DFT results

WMo (space group Cmmm), (100) surface, 7.9 Å film by DFT-PBEsol => density of states within about 0.2 eV of the Fermi level 1.335 states/eV per atom
GaS, neutral S-on-Ga antisite in a sheet, 36-atom cell by vdW-DF2 (remark: doubtful) => electron affinity 6.04 eV
Mo2S2SeTe (space group No. 6), 2D form, layer count 1 by SevenNet-0+D3(BJ) (machine-learned potential) => cleavage energy 0.55 J/m2
PtPdSe2S2 (space group P21/c), neutral Se-on-Pd antisite, 24-atom cell, from the pure elements by rev-vdW-DF2 => formation energy 1.59 eV
SiGeS2Se2 (space group No. 1) by DFT (LDA) => electron effective mass 0.51 m_e
BeGeAsP (space group No. 24) by mBJ => hole mass (harmonic mean over directions) 0.257 m_e
PbSiN2 (space group No. 156) by PET-OMat-S+D3(BJ) (machine-learned potential) (remark: without LO-TO splitting) => highest zone-center phonon 919 cm-1
Tl2Ti2AsPSe10 (space group Cm) by DFT-HSE06 => calculated smallest direct gap 1.415 eV
hafnium ditelluride (HfTe2) (space group No. 164), neutral oxygen interstitial (O_i), 27-atom supercell, Hf-rich conditions by PBE+D3(BJ) (remark: doubtful) => formation energy -2.27 eV
Mg2CdZnO4 (space group No. 99), (110) slab, 8.9-Å-thick slab by HSE06@PBE => calculated smallest direct gap 3.112 eV
Hf2V2GeSi (space group P4mm), Mo substituting for V, 1 in 8 by DFT-PBE (remark: doubtful: it includes the strain energy of another functional's geometry) => substitution energy 0.22 eV
monteponite (cadmium oxide), neutral cadmium vacancy (V_Cd), 32 atoms per supercell by DFT-r2SCAN => mean outward shift of the defect site's first shell of neighbours 0.165 Å, largest shift of a host atom 0.165 Å
kesterite copper zinc germanium selenide, neutral antisite copper on the germanium sublattice (Cu_Ge), 32-atom supercell, referenced to the pure elements by MACE-MPA-0 (machine-learned potential) => formation energy 0.70 eV
Mo4FeCoB4 (space group No. 83) by DFT-PBE => volume 10.4 Å³/atom
NbSiC2 (space group No. 186), (10-10) slab, 5.5-Å-thick slab by DFT-r2SCAN => work function 4.22 eV
BaCoFeAs2 (space group No. 119), (100) slab, 7.7-Å-thick slab by BLYP (remark: doubtful) => density of states within about 0.2 eV of the Fermi level 0.690 states/eV per atom
In2BAs3 (space group No. 156), (11-20) slab, 8.0-Å-thick slab by DFT-PBE (remark: doubtful: it includes the strain energy of another functional's geometry) => surface energy 0.08 J/m2
2H-WSSe (space group No. 186), 2D form, layer count 1 by DFT-r2SCAN (remark: doubtful) => ionization potential 5.29 eV
cubic double perovskite cesium silver indium bromide by PBE+D3(BJ) => volume 33.7 Å³/atom
TaNbC2 (space group No. 12) by DFT-PBEsol => formation energy -0.67 eV/atom
KTaS3 (space group No. 160) by MS2 => volume 23.3 Å³/atom
HfZrTi2O8 (space group No. 6), neutral antisite hafnium on the titanium sublattice (Hf_Ti) (site 1 of 2), 24 atoms per supercell by DFT-PBE => mean outward shift of the defect site's first shell of neighbours 0.092 Å, largest shift of a host atom 0.430 Å
TiNb2MoSi8 (space group No. 21), neutral silicon vacancy (V_Si) (next to 1 Mo, 2 Nb, 9 Si and 2 Ti), 24-atom supercell, referenced to the pure elements by DFT-PBE (remark: doubtful: it includes the strain energy of another functional's geometry) => formation energy 1.75 eV
Ga4AlN5 (space group I-4), (100) surface, 10.6 Å film by HSE06@PBE => calculated band gap 0.59 eV [experiment: Al0.2Ga0.8N (alloy, P63mc): optical gap 3.88 eV (film, 298 K, n-type, on sapphire, transmission cut-off near 320 nm, optical transmission)]